Crystal; Symmetry; Case; Theory; Result
SnCdS2; P4/mmm, #123; -; LDA; "electronic DOS in a window of about ±0.2 eV centered on the Fermi energy 0.191 states/eV per atom; mean Fermi speed 7.043 10⁵ m/s"
Y3PdAg2; P4/mmm, #123; lattice parameters set to Y3PdZn2 values; r2SCAN; lowest ω_opt(Γ) (< 0 if imaginary) 60.51 cm^-1